Computed values

Crystal  System  Functional  Remark  Energy change on adsorption of the intact molecule (negative if bound) [eV]
OH-terminated amorphous SiO2 (4.1 OH nm⁻²)  tetrakis(tert-butoxo)hafnium adsorbed on a full inhibitor layer of acetic acid (bound by AcOH + OH* → C2H3O2* + H2O; 3.4 per nm²), 1.45 nm² of surface per supercell  rev-vdW-DF2//r²SCAN+rVV10  not checked against measurements; one patch of a glass that a learned potential made; the slab has a lower form  -0.99